DFT results

compound & system & method & remark & result \\
\hline
amorphous InGaZnO4 cooled from the melt at 270 K/ps & O atom (bonded to 3 In and 1 Zn; 2.78 Å from the defect) at an O vacancy (charge 0; the missing O was bonded to 2 In and 2 Zn; nearest metals In at 1.4 Å, Zn at 2.0 Å, Zn at 2.0 Å, Zn at 3.3 Å and Ga at 3.3 Å) & r2SCAN & not checked against measurements; a learned potential made the glass; the structure isn't a minimum in HSE06; includes a lasting rearrangement of the glass; with the core hole its sign may differ & O 1s binding energy shift in the initial-state approximation, relative to the O mean in the pristine film 0.25 eV; defect-induced initial-state shift in the O 1s binding energy of the same atom -0.05 eV \\
α-cristobalite SiO2(101) with 4.9 Q³ silanols/nm² & surface O atom (bonded to Si, and to Hf of the adsorbate; 0.4 Å below the adsorbate-free surface's top heavy atom) beside the adsorbed product of the step Hf-O-H* + HfCl4 → Hf-O-HfCl3* + HCl (earlier: HfCl4 binds at O-H and loses Cl as HCl, then H2O replaces the grafted group's Cl with OH, releasing HCl (three times)), surface coverage 0.61 nm⁻² & r2SCAN ΔSCF on r2SCAN+rVV10 geometries & its lab check passed, but had no case like this; the product may have lower forms & O 1s core ionization energy (relative to the vacuum level of the surface with no adsorbate, calibrated using one experimental peak) 537.36 eV; O 1s core-level shift with respect to the substrate line -0.61 eV; initial-state contribution to the O 1s core-level shift relative to the substrate peak 0.00 eV; O 1s core-level shift from the substrate line (final-state part only) -0.61 eV \\